Calculated properties

[ωB97M-V//ωB97X-D3(BJ)] gaseous W(CO)4(thf), name: tetracarbonyl(tetrahydrofuran)tungsten: W(5d) character of the hole left by vertical ionisation = 54 %, O(2p) character of the hole left by vertical ionisation = 24 %, C(2p) character of the hole left by vertical ionisation = 16 %, RMS radius of the vertically ionized orbital = 1.9 Å